First-principles data

ZrTe (P63mc)
functional: PBEsol
E − E(P6̄m2): 608.9 meV/atom

Mn₂N (Pnnm, orthorhombic), +2% biaxial (001) strain at constant perpendicular cell length
functional: WC
total magnetic moment per atom: 1.50 Bohr magnetons per atom

Zr₃Au₃Zn₃Al₂Ga (P1̄, triclinic)
functional: r²SCAN
near-Fermi-level density of states (DOS, window half-width ≈ 0.4 eV): 0.468 states/eV per atom

Sc₄MgZnGa₂ (P4/mmm, tetragonal)
functional: LDA
remark: doubtful: it includes the strain energy of another functional's geometry
formation energy per atom: -0.46 eV/atom

KLaNb₂O₆ (I4̄2m, tetragonal)
functional: r²SCAN
a: 5.675 angstrom
cell length c: 8.076 angstrom
crystal density: 5.872 g/cm3
mean nearest-neighbour distance: 2.154 angstrom

Ba2CaNAs (P4/mmm), on the lattice of Sr2CaNAs
functional: r²SCAN
mean nearest-neighbour distance: 2.673 angstrom
mean bond length between the Ba site and its 2 nearest neighbours: 2.549 angstrom

Zn2BiI (P4/mmm)
functional: PBEsol
V/N: 24.9 A^3/atom

Nb2SnVS8 (Pmm2)
functional: LDA
remark: doubtful
spin polarisation of the electronic states near the Fermi level: -5.96 %